DFT results

- tetragonal BaMgAg (space group I4/mmm, no. 139): r2SCAN meta-GGA phonon-limited resistivity at 300 K 34.0 μΩ cm
- rhombohedral ordered W1.5Mo1.5Sn0.5Ge0.5 (space group R3, no. 146), at the lattice parameters of Nb3Mo3SnGe: r2SCAN meta-GGA phonon-limited resistivity at 300 K 23.4 μΩ cm
- tetragonal HfPdNi2Ge2 (space group P4mm, no. 99), (001) biaxial strain, ε∥ = +3%, ε⊥ = 0: r2SCAN meta-GGA (remark: doubtful) phonon-limited resistivity at 300 K 103.7 μΩ cm
- hexagonal GeCu3 (space group P6_3/mmc, no. 194): DFT (PBEsol) phonon-limited resistivity at 300 K 7.5 μΩ cm
- LaRuZnB2 (space group I-4m2): r2SCAN meta-GGA phonon-limited resistivity at 300 K 44.0 μΩ cm
- Lu (space group P63/mmc), +2% biaxial strain in the (11-20) plane: DFT (PBEsol) phonon-limited resistivity at 300 K 42.5 μΩ cm; vs experimental value: unstrained Lu (P63/mmc): resistivity 56 μΩ cm
- orthorhombic La3ScS4 (space group Cmmm, no. 65), at the lattice parameters of La3YS4: DFT (PBEsol) phonon-limited resistivity at 300 K 26.5 μΩ cm
- tetragonal Mo5Nb3 (space group P4/mmm, no. 123), at the lattice parameters of Ta5Nb3: DFT (PBEsol) phonon-limited resistivity at 300 K 6.0 μΩ cm
- monoclinic CaZnSn (space group C2/m, no. 12): r2SCAN meta-GGA phonon-limited resistivity at 300 K 49.8 μΩ cm
- tetragonal LaRh2Ge2 (space group I4/mmm, no. 139): DFT (PBEsol) phonon-limited resistivity at 300 K 25.3 μΩ cm
- tetragonal Pt5SnSi (space group P4/mmm, no. 123): r2SCAN meta-GGA phonon-limited resistivity at 300 K 17.9 μΩ cm
- monoclinic Ti4C3 (space group C2/m, no. 12), at the lattice parameters of V4C3: DFT (PBEsol) phonon-limited resistivity at 300 K 14.1 μΩ cm
- CaLaAuCu (space group P3m1), on the lattice of CaLaIrCu: r2SCAN meta-GGA phonon-limited resistivity at 300 K 66.5 μΩ cm
- monoclinic Zr4CN2O (space group P2/m, no. 10), at the lattice parameters of Ti4CN2O: r2SCAN meta-GGA phonon-limited resistivity at 300 K 9.6 μΩ cm
- Y2PtZn (space group Amm2): r2SCAN meta-GGA phonon-limited resistivity at 300 K 41.1 μΩ cm
- monoclinic CaInGe (space group C2/m, no. 12): r2SCAN meta-GGA phonon-limited resistivity at 300 K 58.1 μΩ cm
- hexagonal PtZn2Si (space group P6_3/mmc, no. 194), at the lattice parameters of PtZn2Al: r2SCAN meta-GGA phonon-limited resistivity at 300 K 21.7 μΩ cm
- hexagonal Ag3Rh (space group P6_3/mmc, no. 194): r2SCAN meta-GGA phonon-limited resistivity at 300 K 11.7 μΩ cm
- orthorhombic TiMoPtAl5 (space group Pmm2, no. 25): DFT (PBEsol) phonon-limited resistivity at 300 K 65.9 μΩ cm
- orthorhombic CoCuAl2 (space group Cmme, no. 67), at the lattice parameters of IrCuAl2: r2SCAN meta-GGA (remark: doubtful) phonon-limited resistivity at 300 K 22.9 μΩ cm
- trigonal HfZrO (space group P3m1, no. 156), +2.4% shear deformation between [0001] and [1-100]: r2SCAN meta-GGA phonon-limited resistivity at 300 K 23.8 μΩ cm
- cubic BaIn2 (space group Fd-3m, no. 227): DFT (PBEsol) phonon-limited resistivity at 300 K 29.7 μΩ cm
- AlGa (space group R-3m): r2SCAN meta-GGA phonon-limited resistivity at 300 K 5.2 μΩ cm
- Ir2NiSi6 (space group P-3m1), on the lattice of Co2NiSi6: r2SCAN meta-GGA phonon-limited resistivity at 300 K 14.6 μΩ cm